Simulation summary

Crystal & Space group & System & Theory & ΔE$_{f}$ [eV/atom] \\
\hline
Mn$_{5}$O$_{8}$ (manganese oxide) & R$\bar{3}$m, rhombohedral & - & r2SCAN+U & -1.8 \\
Pd2PtCu & Imma & - & r2SCAN & -0.1 \\
Ag$_{2}$Ba$_{9}$Se$_{8}$ (silver barium selenide) & R$\bar{3}$m, rhombohedral & non-spin-polarized & PBE & -1.8 \\
MoMn$_{2}$FeB (molybdenum manganese iron boride) & Cmcm, orthorhombic & - & r2SCAN & -0.2 \\